Simulation summary

With DD-PBE0 on HSE06 geometries, we obtain for a nearest-neighbor P<sub>In</sub>–N<sub>P</sub> pair in zinc-blende InP (space group #216) (charge +1, spin 1/2, about C3v symmetry, nucleus: P with 3 P at 2.26 Å, part of the defect, 3.23 Å from the atom with the most spin) (remark: this charge is never the stable one; the isotropic part lacks core polarization) a ³¹P Fermi contact hyperfine constant of 427 MHz and a dipolar ³¹P hyperfine coupling T (A∥ = A<sub>iso</sub> + 2T) of 21.0 MHz.
Calculations on a nearest-neighbor H<sub>i</sub>–V<sub>P</sub> pair in zinc-blende GaP (space group #216) (charge -1, spin 1/2, about Cs symmetry, nucleus: P with 4 Ga at 2.35 to 2.42 Å, 5.78 Å from the atom with the most spin, mean of 2 alike) with DD-PBE0 on HSE06 geometries (remark: the isotropic part lacks core polarization) yield a ³¹P Fermi contact hyperfine constant of 72.7 MHz and a dipolar ³¹P hyperfine coupling T (A∥ = A<sub>iso</sub> + 2T) of 9.61 MHz.